Calculations on Mg$_{4}$Te$_{2}$I$_{3}$Br (space group Cm) with PBEsol+D3 (remark: doubtful) yield an effective mass of electrons of 0.31 m0.
Calculations on CH3Cl (space group P21/c) with rVV10 (remark: doubtful: the cells may differ in a second way, such as a distortion that only some of them made, so their differences needn't come from the stated change) yield an effective mass of electrons of 2.07 m0.
Calculations on α-silver gallium oxide with MS2 yield an effective mass of electrons of 0.33 m0.
Calculations on SbAlBr$_{6}$ (space group C2/m) with vdW-DF-C09 yield an effective mass of electrons of 1.45 m0.
Calculations on Ba$_{2}$SiTeSe$_{3}$ (space group P2$_{1}$/m) with hybrid DFT (HSE06) yield an effective mass of electrons of 0.58 m0.
Calculations on γ-Ge3N4 (space group Fd-3m) (-0.8% biaxial strain in the (110) plane) with mBJ yield an effective mass of electrons of 0.37 m0.
Calculations on Ba$_{2}$OTe (space group P4/nmm) (-3% biaxial (001) strain at constant perpendicular cell length) with GAM yield an effective mass of electrons of 0.39 m0.
With DFT (PBEsol), we obtain for Rb$_{6}$O$_{2}$ClBr (space group Cmmm) an effective mass of electrons of 0.33 m0.
With DFT (r2SCAN), we obtain for NaLaTi2O6 (space group P4/mmm) (+2% biaxial strain in the (100) plane) (remark: doubtful) an effective mass of electrons of 0.68 m0.
Calculations on AuInGeSe2S2 (space group C2) with DFT (PBEsol) yield an effective mass of electrons of 0.10 m0.
Calculations on Mg$_{3}$Zn$_{3}$P$_{4}$ (space group P$\bar{4}$3m) with DFT (LDA) yield an effective mass of electrons of 0.55 m0.
With DFT (r2SCAN), we obtain for SrPdP$_{2}$O$_{6}$ (space group R3) an effective mass of electrons of 0.68 m0.
With DFT (PBEsol), we obtain for Mg$_{2}$AgGaTe$_{3}$Se (space group Cc) an effective mass of electrons of 0.10 m0.
Calculations on CH7N7O4 (space group Pc) (-3% biaxial strain in the (001) plane, other dimensions held) with DFT (LDA) yield an effective mass of electrons of 5.31 m0.
Calculations on SiN$_{2}$ (space group Pa$\bar{3}$) (+2.4% [001] uniaxial strain) with GFN1-xTB (tight binding) yield an effective mass of electrons of 2.01 m0.
Calculations on Mg2BeCd3Te6 (space group P3m1) (-1% biaxial strain in the (0001) plane) with mBJ yield an effective mass of electrons of 0.20 m0.